Crystal & Case & Method & Remark & per-cell infrared absorption intensity summed over x and y in the surface plane [km/mol] \\
\hline
alpha-quartz SiO2(10-10) carrying 7.6 vicinal silanols per square nanometre & band of the antisymmetric C-H stretch of CH3 bonded to Si (6 modes per cell) at the reacting site after the step O-H* + SiMe3(NMe2) → O-SiMe3* + HNMe2, 1.3 nm² supercell & GGA-PBEsol & not checked against measurements; the product may have lower forms; rough, from few k-points & 10 \\